First-principles data

[r2SCAN meta-GGA] melt-quenched amorphous InGaZnO4 (quench rate 3 K/ps), O atom (bonded to 2 Ga and 1 Zn at 1.83 to 2.04 Å), defect-free, quenched sample 4 (remark: such values missed their lab check; a learned potential made the glass): ¹⁷O C_Q = 4.56 MHz, asymmetry η_Q of the quadrupole coupling tensor = 0.30